Calculated properties

According to EAM (force field), Co2Ni2Cu in R-3m (-1.5% biaxial strain in the (0001) plane) has an E(ε) − E(0) of 6.016 meV/atom and a mean in-plane stress σ∥ (positive = tensile) of -5.979 GPa.
According to PBE, Fe3GaBi intermetallic in R-3m, No. 166 (under biaxial strain of -1.6% in the (0001) plane) has a total magnetic moment per atom of 1.24 Bohr magnetons per atom.
According to HSEsol, the indium gallium nitride In2GaN3 in Cm, No. 8 has a computed Eg (direct) of 0.998 eV.
According to PBEsol, In4PAs2Sb in Pmm2, No. 25 (under biaxial strain of +2.4% in the (001) plane) has a distance from In to its farthest first-shell neighbor of 2.825 angstrom and a lattice strain perpendicular to the (001) planes of -2.814 %.
At the MACE-MPA-0 (machine-learned potential) level, ordered W0.5Mo0.5O3 in P4mm, No. 99 (at a pressure of 4.5 GPa) (remark: without LO-TO splitting) shows a maximum zone-center phonon frequency (no LO-TO splitting) of 997 cm⁻¹.
At the PBE level, MoAl2 intermetallic in I41/amd, No. 141 (under biaxial strain of +1% in the (001) plane) shows a unit-cell parameter a of 3.938 angstrom, a cell parameter along the c axis of 23.78 angstrom, a crystallographic density Dx of 5.400 g/cm³, a mean nearest-neighbor separation of 2.644 angstrom, a shortest Mo nearest-neighbour distance of 2.641 angstrom and a distance from Mo to its farthest first-shell neighbor of 3.086 angstrom.
At the MACE-MPA-0+D3(BJ) (machine-learned potential) level, ordered W0.5Mo0.5Se2 in Pmma, No. 51 (under biaxial strain of +1% in the (100) plane) shows an E(ε) − E(0) of 2.907 meV/atom and a mean in-plane stress σ∥ (positive = tensile) of 2.232 GPa.
According to PBEsol, the rhodium iridium oxide RhIrO4 in Cmmm, No. 65 (under uniaxial strain of +0.8% in the [001] direction) has an atomic volume of 10.4 Å3/atom.
According to r2SCAN, AlBN2 in P-4m2, No. 115 (under biaxial strain of +1% in the (100) plane) has an atomic volume of 8.2 Å3/atom.
According to WC, the hafnium titanium vanadium nitride HfTiVN3 in P3m1, No. 156 (remark: doubtful) has an atomic volume of 9.9 Å3/atom.
According to PBEsol, Ag3Ca3PAs2 in P-6, No. 174 (under biaxial strain of +2.4% in the (0001) plane) has an E(ε) − E(0) of 8.998 meV/atom and a mean in-plane stress σ∥ (positive = tensile) of 2.895 GPa.
According to MS2, wurtzite AlN in P63mc, No. 186 (remark: doubtful: it includes the strain energy of another functional's geometry) has a heat of formation of -1.48 eV/atom. When it is measured, the formation enthalpy is -318 kJ/mol, or -1.648 eV/atom (298.15 K).